DFT results

With PBEsol, we obtain for P_Ir at the Σ5 (310)[001] STGB of CsCl-type IrAl (Γ = 1/0.85 atoms/nm²) (remark: not checked against measurements; the solute relaxes over 1 Å off that site) a segregation energy from a substitutional site in bulk IrAl (negative if bound) (most stable site) of -1.93 eV.